We ran r²SCAN+rVV10 on an unsupported 5-cation-layer (111) slab cleaved from ferroelectric o-ZrO2 (Pca21) (polar axis c, with 3 HCl taken up on each face per 46 Å² cell) (remark: not checked against measurements; it may have no barrier to the lower form; only metastable) and found that its mean bond length of O bound to 3 cations (at the polarization's positive face) is 2.12 Å, its mean Bader charge of O bound to 3 cations (at the polarization's positive face) is -1.31 e, its mean bond length of O bound to 4 cations (at the polarization's positive face) is 2.20 Å, its mean Bader charge of O bound to 4 cations (at the polarization's positive face) is -1.35 e, its mean bond length of OH bound to 3 cations (at the polarization's positive face) is 2.32 Å and its mean Bader charge of OH bound to 3 cations (at the polarization's positive face) is -0.70 e.